Simulation summary

CuAu-I ordered InGaAs2 [P-4m2], Pb substituting for Ga, 1 in 8 | r²SCAN (remark: doubtful) | substitution energy: 1.45 eV
BaAl4 [I4/mmm], Si substituting for Al (5-fold site), under +1.5% of biaxial strain in the (001) plane, 1 in 20 | DFT-LDA | substitution energy: -0.12 eV
zinc blende aluminium arsenide, Ge on the As site, 1 in every 27 substituted | DFT-LDA (remark: doubtful: it includes the strain energy of another functional's geometry) | substitution energy: 1.95 eV
tetragonal CsTlClBr [P4mm], Pb on the Tl site, 1 in every 8 substituted | PET-OMat-S (machine-learned potential) | substitution energy: 0.99 eV
alpha-plumbous fluoride [Pnma], Bi on the Pb site, 1 in every 8 substituted | DFT-LDA (remark: doubtful: it includes the strain energy of another functional's geometry) | substitution energy: 2.49 eV
monoclinic Pt<sub>3</sub>PdSi<sub>4</sub> [Pm], Fe on the Pt site (site 2 of 3), 1 in every 12 substituted | r²SCAN (remark: doubtful: it includes the strain energy of another functional's geometry) | substitution energy: 0.66 eV
cubic SrPt<sub>2</sub> [Fd-3m], Au on the Pt site, 1 in every 16 substituted | PET-OMat-S (machine-learned potential) | substitution energy: 0.46 eV
hexagonal Mg<sub>6</sub>AlSn [P-6m2], Cd on the Mg site (site 2 of 2), 1 in every 18 substituted | GGA-PBEsol (remark: doubtful: it includes the strain energy of another functional's geometry) | substitution energy: 0.04 eV
rhombohedral Li<sub>2</sub>TaNbO<sub>6</sub> [R3], Ti on the Nb site, 1 in every 4 substituted | GGA-PBEsol | substitution energy: 1.85 eV
hexagonal Ac<sub>3</sub>In [P6<sub>3</sub>/mmc], Ba on the Ac site, 1 in every 18 substituted | GGA-PBEsol | substitution energy: 0.09 eV
tetragonal Rb<sub>2</sub>ClI [P4/mmm], S on the Cl site, 1 in every 8 substituted | MACE-MPA-0 (machine-learned potential) | substitution energy: 2.73 eV
monoclinic Cd<sub>3</sub>ZnS<sub>2</sub>Se<sub>2</sub> [Pm], In on the Cd site (site 3 of 3), 1 in every 12 substituted | MACE-MPA-0 (machine-learned potential) | substitution energy: 0.51 eV
orthorhombic GeSi<sub>2</sub>N<sub>4</sub> [Imma], Bi on the Ge site, 1 in every 4 substituted | GGA-PBEsol | substitution energy: 6.14 eV
rhombohedral In<sub>2</sub>ScGaO<sub>6</sub> [R3], Sn on the In site (site 2 of 2), 1 in every 8 substituted | GGA-PBEsol | substitution energy: 1.00 eV
cubic SnOS [P2<sub>1</sub>3], Sc on the Sn site, 1 in every 8 substituted | GGA-PBE (remark: doubtful: it includes the strain energy of another functional's geometry) | substitution energy: -4.08 eV
tetragonal GaAl<sub>2</sub>Sb<sub>3</sub> [I-4m2], Se on the Sb site (next to 4 Al), 1 in every 15 substituted | GGA-PBEsol | substitution energy: -0.11 eV
Al4PAs2Sb [R3m], Ge substituting for Sb, 1 in 4 | PET-OMat-S (machine-learned potential) | substitution energy: 0.36 eV
cubic Ir<sub>4</sub>In<sub>5</sub>Ga<sub>3</sub> [P-43m], Sn on the Ga site, 1 in every 6 substituted | vdW-DF-C09 (remark: doubtful: it includes the strain energy of another functional's geometry) | substitution energy: 0.00 eV
trigonal CoNiCu<sub>2</sub>Al<sub>6</sub> [P3m1], Li on the Cu site (next to 8 Al and 3 Co), 1 in every 6 substituted | GGA-PBEsol | substitution energy: 0.66 eV
rhombohedral diindium trioxide [R3m], Ce on the In site (5-fold site), 1 in every 14 substituted | GGA-PBEsol | substitution energy: -4.02 eV
trigonal CaZn<sub>2</sub>Sb<sub>2</sub> [P-3m1], Te on the Sb site, 1 in every 12 substituted | GGA-PBEsol | substitution energy: -0.13 eV
trigonal ThIrGa [P31m], Ag on the Ir site (next to 3 Ga and 6 Th), 1 in every 9 substituted | GGA-PBEsol | substitution energy: 1.59 eV
rhombohedral Ge<sub>9</sub>Si [R3m], In on the Ge site (site 4 of 9), 1 in every 36 substituted | DFT-LDA | substitution energy: 0.80 eV
C14 HfOs<sub>2</sub>, Ta on the Hf site, 1 in every 12 substituted | PW91 (remark: doubtful: it includes the strain energy of another functional's geometry) | substitution energy: 0.98 eV